{"compound": "BaSrS2", "space_group": "R-3m", "system": "compare: mixture", "method": "LDA against the same mixture", "LDA decomposition energy (compound minus competing-phase mixture) [meV atom⁻¹]": 12}
{"compound": "Ni3AlB", "space_group": "Pm-3m", "method": "r²SCAN", "magnetic moment [μB per atom]": 0.00}
{"compound": "Fe2NiAl", "space_group": "P42/mmc", "method": "r²SCAN", "E_form [eV per atom]": -0.28}
{"compound": "TmN", "space_group": "Fm-3m", "method": "r²SCAN", "E_form [eV per atom]": -2.12, "experiment": "formation enthalpy -334 kJ/mol, or -1.73 eV/atom (rock salt)"}
{"compound": "PdPt2Cl6", "space_group": "C2/m", "method": "r2SCAN+rVV10", "E_form [eV per atom]": -0.58}
{"compound": "RbCa(OH)3", "space_group": "P1", "system": "compare: mixture", "method": "BEEF-vdW against the same mixture", "BEEF-vdW decomposition energy ΔE_d (compound minus competing-phase mixture) [meV atom⁻¹]": 24}
{"compound": "Rb3Sc2CrO6", "space_group": "C2/m", "method": "GGA-PBEsol", "E_form [eV per atom]": -2.38}
{"compound": "Sr4MnO5", "space_group": "Cmcm", "method": "r²SCAN", "largest atomic magnetic moment [μ_B]": 3.03, "volume magnetization μ_0M [T]": 0.00, "absolute DOS spin polarization at E_F [%]": 0.0, "ferromagnetic stabilization energy relative to the lowest competing magnetic order [meV per magnetic atom]": -40}
{"compound": "ThFe8Be4", "space_group": "I4/mmm", "method": "r²SCAN", "magnetic moment [μB per atom]": 1.40}
{"compound": "Mn2CrSbO6", "space_group": "R3", "method": "GGA-PBE", "calculated minimum direct band gap [eV]": 0.78}
{"compound": "rhombohedral FeF3", "space_group": "R-3c", "method": "r2SCAN+U+rVV10", "ρ_calc [g/cc]": 3.87, "experiment": "density 3.52 g/cm³ (293 K)"}
{"compound": "CsVCl3", "space_group": "P63/mmc", "method": "r2SCAN+rVV10", "calculated minimum direct band gap [eV]": 2.61}
{"compound": "CuTa2WS6", "space_group": "P6322", "method": "GGA-PBE", "average volume per atom [Å³/atom]": 17.7}
{"compound": "Mg3GaBN4", "space_group": "P2/m", "method": "GGA-PBE", "magnetic moment [μB per atom]": 0.00}
{"compound": "TlBI4", "space_group": "I-4", "method": "HSE", "calculated minimum direct band gap [eV]": 3.53}
{"compound": "NaRuF6", "space_group": "R-3", "method": "r²SCAN", "average volume per atom [Å³/atom]": 14.6}